When a monoclinic Hg8In(20-3) slab [C2/m] is calculated with r2SCAN+rVV10, the vacuum work function is 4.27 eV.
We ran r2SCAN+rVV10 on a monoclinic Sr2Ho3Se6(10-1) slab [C2/m] and found that its vacuum work function is 2.66 eV.
We ran DFT-r2SCAN on a triclinic Mn4Al11(10-1) slab and found that its vacuum work function is 4.02 eV.
We ran DFT-r2SCAN on an orthorhombic Th5As4Se(103) slab [Immm] and found that its vacuum work function is 2.92 eV.
When a tetragonal MnNi2In4(101) slab [P4/mmm] is calculated with DFT-r2SCAN, the vacuum work function is 4.16 eV.
When a trigonal Sc3CuGa2(01-14) slab [P-3m1] is calculated with DFT-r2SCAN, the vacuum work function is 3.93 eV.
When the (101) surface of SrCaTl [Pnma] is calculated with DFT-PBEsol, the vacuum work function is 2.93 eV.
We ran r2SCAN+rVV10 on a trigonal Fe5Sn(11-20) slab [P-3m1] and found that its vacuum work function is 4.69 eV.
We ran DFT-r2SCAN on a monoclinic MnNiSi2(100) slab [P21] and found that its vacuum work function is 4.77 eV.
We ran DFT-PBEsol on a tetragonal ZrNbN(111) slab [P4/nmm] and found that its vacuum work function is 3.11 eV.
When a trigonal RhPd2Be3(0001) slab [P-3m1] is calculated with DFT-r2SCAN, the vacuum work function is 4.46 eV.
We ran r2SCAN+rVV10 on an orthorhombic BaCuSn2(131) slab [Cmcm] and found that its vacuum work function is 3.44 eV.
We ran DFT-r2SCAN on a D019 WIr3(10-13) slab [P63/mmc] and found that its vacuum work function is 4.92 eV.
We ran DFT-r2SCAN on a Ti2SiC MAX phase(10-10) slab and found that its vacuum work function is 4.11 eV.
When the (10-12) surface of TlFe2Cl6 [P-31m] is calculated with DFT-r2SCAN, the vacuum work function is 5.88 eV.
We ran DFT-r2SCAN on an A15 Zr3Hg(221) slab and found that its vacuum work function is 3.60 eV.
We ran r2SCAN+rVV10 on an orthorhombic Y3AuO(120) slab [Pnma] and found that its vacuum work function is 3.09 eV.
When the (210) surface of ScSi [Pnma] is calculated with DFT-r2SCAN, the vacuum work function is 4.14 eV.
When a hexagonal CaNb2N3(0001) slab [P63/mcm] is calculated with DFT-r2SCAN, the vacuum work function is 2.68 eV.
When an orthorhombic SrAgGe2(110) slab [Cmcm] is calculated with DFT-r2SCAN, the vacuum work function is 2.72 eV.
We ran DFT-r2SCAN on the (021) surface of YGe3 [Cmcm] and found that its vacuum work function is 4.49 eV.
We ran DFT-r2SCAN on the (010) surface of NbWMo [Fmm2] and found that its vacuum work function is 4.61 eV.
We ran DFT-r2SCAN on a tetragonal Y4HfN5(310) slab [I4/m] and found that its vacuum work function is 1.76 eV.
When the (001) surface of Ru2Si [Pnma] is calculated with DFT (LDA), the vacuum work function is 4.92 eV.
We ran DFT-r2SCAN on the (100) surface of Sc4GaS3 [I4/mmm] and found that its vacuum work function is 3.45 eV.
We ran r2SCAN+rVV10 on an orthorhombic TlSn2Se3(011) slab [Immm] and found that its vacuum work function is 4.14 eV.
When a tetragonal SrPd2As2(105) slab [I4/mmm] is calculated with DFT-PBEsol, the vacuum work function is 3.36 eV.
When a tetragonal Sc2RhGa(102) slab [P4/mmm] is calculated with DFT-r2SCAN, the vacuum work function is 3.81 eV.
When a hexagonal SrPtAs(10-12) slab [P63/mmc] is calculated with r2SCAN+rVV10, the vacuum work function is 3.80 eV.
When a cubic HfCu4Cd(110) slab [F-43m] is calculated with DFT-r2SCAN, the vacuum work function is 4.51 eV.
We ran DFT-r2SCAN on a tetragonal LaNb2Ge2(105) slab [I4/mmm] and found that its vacuum work function is 3.27 eV.
When a rhombohedral Sr5Cr5O14(01-18) slab [R-3m] is calculated with DFT-r2SCAN, the vacuum work function is 3.17 eV.